{"compound": "AgCuSr", "system": "(11-20)-oriented slab, about 11 Å thick, with Pd for the outermost Ag", "method": "PBEsol", "electron work function [eV]": 3.28}
{"compound": "CoMnRuV", "space_group": "F-43m, #216", "system": "(110) slab, 8.2 Å film", "method": "TM", "remark": "doubtful", "electron work function [eV]": 4.83}